First-principles data

uncovered (110) surface of SnO₂ in the rutile structure, ligand transfer O* + Hhfac → O-H* + hfac*, which hands hfac to a top Sn atom (originally bonded to 5 O), periodic surface cell, 1.29 nm² in area by r2SCAN+rVV10 (remark: sensitive to the slab's thickness) -> TS Bader partial charge on the reacting Sn atom 2.59 e, TS Bader partial charge on the reacting H atom 0.68 e
β-Si3N4(0001) with 6.0 NH2 and 6.0 NH per nm², etch step (*N)2(*NH)Sn(NH2) + HCl(g) → (*N)2(*NH)SnCl + NH3(g) (HCl replacing NH2; Sn in place of the reacting Si atom), 1.50 nm² cell by r2SCAN+rVV10 (remark: the saddle covers only a later part of the step; charges from the smooth valence density) -> net atomic charge of the reacting Sn in the TS from Bader analysis 2.15 e, net atomic charge of the reacting N in the TS from Bader analysis -1.30 e, net atomic charge of the reacting Cl in the TS from Bader analysis -0.65 e, net atomic charge of the reacting H in the TS from Bader analysis 0.46 e